Simulation summary

HSE06 predicts that MgP₄Si₂Zn [#82] has a net magnetic moment μ of 0.00 μB per atom. r2SCAN+U predicts that Ni7Nb16VO48 [C2] (remark: the magnetic order is undecided) has a net magnetic moment μ of 0.15 μB per atom. r2SCAN+rVV10 gives Sc₂Te₃ (scandium sesquitelluride) [#163] a net magnetic moment μ of 0.00 μB per atom. PBE0 predicts that C₃Tc₂Zr₂ [#12] has a net magnetic moment μ of 0.00 μB per atom. r2SCAN+rVV10 gives In₃Se₃Te [#148] a net magnetic moment μ of 0.00 μB per atom. r²SCAN gives As₄C₁₆Zr₁₉ [#12] a net magnetic moment μ of 0.00 μB per atom. r²SCAN gives AlHfTaO6 [Pbcn] a net magnetic moment μ of 0.00 μB per atom. r²SCAN gives Ga₂O₄Pb [#40] a net magnetic moment μ of 0.00 μB per atom. r²SCAN gives TaCo2Ir [I4/mmm] a net magnetic moment μ of 0.21 μB per atom. r²SCAN gives CaLaTa4N8 [Amm2] a net magnetic moment μ of 0.00 μB per atom. optB86b-vdW predicts that Sn₂O₃ (ditin trioxide) [#148] has a net magnetic moment μ of 0.00 μB per atom. r²SCAN gives Ca4Ni3O10 [P21/c] a net magnetic moment μ of 0.00 μB per atom. r²SCAN predicts that CN₄Ta₅ [#187] has a net magnetic moment μ of 0.00 μB per atom. r²SCAN gives Cu₂K₄STe₂ [#15] a net magnetic moment μ of 0.00 μB per atom. r²SCAN gives Gd₂O₂Se₃V₂ [#194] a net magnetic moment μ of 0.00 μB per atom. r²SCAN gives La₅O₁₁ [#8] (remark: the magnetic order is undecided) a net magnetic moment μ of 0.06 μB per atom. r²SCAN predicts that O₆Si₂Ti [#12] has a net magnetic moment μ of 0.00 μB per atom. r²SCAN gives Sr3HfTiGeO9 [P3m1] a net magnetic moment μ of 0.00 μB per atom. SCAN gives RhPd2Au3Be4 [Amm2] a net magnetic moment μ of 0.00 μB per atom. r2SCAN+rVV10 gives Al₃AuCa₃Ge₂ [#189] a net magnetic moment μ of 0.00 μB per atom. r2SCAN+rVV10 gives Sc₂Se₄Zn [#227] a net magnetic moment μ of 0.00 μB per atom. r2SCAN+rVV10 predicts that Hf₃Te₂Tl [#123] has a net magnetic moment μ of 0.00 μB per atom. r²SCAN predicts that K2CaAu3As3 [P63/mmc] (remark: the magnetic order is undecided) has a net magnetic moment μ of 0.04 μB per atom. r2SCAN+rVV10 predicts that AlCu₃ [#59] has a net magnetic moment μ of 0.00 μB per atom.